{"formula": "ZrIrCo4", "sg": "F-43m", "xc": "r²SCAN", "lowest zone-center optical phonon frequency (negative if imaginary) [cm⁻¹]": 115.5}
{"formula": "V5Co", "sg": "Cmmm", "case": "+1.5% equibiaxial strain in (001), other strain components zero", "xc": "GGA-PBEsol", "density of states N(E) averaged over approximately E_F ± 0.2 eV [states/eV per atom]": 0.973, "total energy per atom referenced to zero strain [meV/atom]": 7.514, "average of the two in-plane principal stresses (tension taken as positive) [GPa]": 6.574}